First-principles data

When Ni3Sb (space group Pm-3m) is calculated with DFT (r2SCAN), the wavenumber of the lowest-lying optical phonon at the Brillouin zone centre (negative if imaginary) is 149.5 cm⁻¹.

We ran PET-OMAD-S (machine-learned potential) on MoNb₂TiN₄ (space group Pmm2, No. 25) and found that its compression modulus is 298 GPa.

We ran SevenNet-l3i5 (machine-learned potential) on GaCdZr₆ (space group Pm-3, No. 200) and found that its wavenumber of the lowest-lying optical phonon at the Brillouin zone centre (negative if imaginary) is 67.52 cm⁻¹.

When TaHfTiGe₆ (space group P2, No. 3) is calculated with MACE-MPA-0 (machine-learned potential) (remark: without LO-TO splitting), the ω_max(Γ) is 275 cm⁻¹.

When MnFeIr2 (space group I-4m2) is calculated with hybrid DFT (HSE06), the wavenumber of the lowest-lying optical phonon at the Brillouin zone centre (negative if imaginary) is 115.5 cm⁻¹.

We ran PET-OMat-S (machine-learned potential) on IrRuLa₄ (space group Cmmm, No. 65) and found that its formation enthalpy is -0.43 eV/atom.

We ran DFT (r2SCAN) on vacancy-ordered double perovskite Cs₂TeI₆ and found that its mean atomic volume is 46.8 Å3/atom.

When IrCo₂Si₃ (space group P4/mmm, No. 123) is calculated with r²SCAN-L, the formation enthalpy is -0.21 eV/atom.

We ran MS-B86bl on In₂Rh₃S₂ (space group R-3m, No. 166) (remark: doubtful: it includes the strain energy of another functional's geometry) and found that its formation enthalpy is -0.47 eV/atom.

We ran SCAN on InAl2SbAs2 (space group P3m1) (remark: doubtful: it includes the strain energy of another functional's geometry) and found that its formation enthalpy is -0.36 eV/atom.

When MgIn2SnO6 (space group R3) is calculated with PET-OMAD-S+D3(BJ) (machine-learned potential), the mean atomic volume is 11.8 Å3/atom.

We ran DFT (PBEsol) on NaAcTe2 (space group P63/mmc) and found that its compression modulus is 27 GPa.

When Be₃HgS₂Se₂ (space group Cmm2, No. 35) is calculated with DFT (r2SCAN) (remark: doubtful), the hole effective mass (harmonic mean over directions) is 0.461 m0.

We ran DFT (PBEsol) on AgKO₂ (space group C2/c, No. 15) and found that its mean atomic volume is 19.6 Å3/atom.

When CsRbCd2Bi2 (space group P4mm) is calculated with HISS+SOC, the mean atomic volume is 38.2 Å3/atom.

We ran DFT (r2SCAN) on GaSr₂O₄ (space group I4/mmm, No. 139) and found that its formation enthalpy is -2.43 eV/atom.